Simulation summary

According to r²SCAN, interstitial Au in Ta2AlC [P63/mmc] has an Au magnetic moment of 0 μB, a relaxation volume of 16.0 Å^3, a d_min(Au-Al) of 2.31 Å and a d_min(Au-Ta) of 2.85 Å.